Calculated properties

## an O vacancy with added H near the interface of amorphous Al2O3 on amorphous SiO2, 0.6 Å into the amorphous Al2O3 from interface 1
HISS results
remark: one site in one model; one charge is only metastable; the glass itself may hold the carrier; includes a wider rearrangement of the stack; the same calculation in HSE06 missed its lab check
(+1/0) charge transition level above the a-Al$_2$O$_3$ VBM: 6.68 eV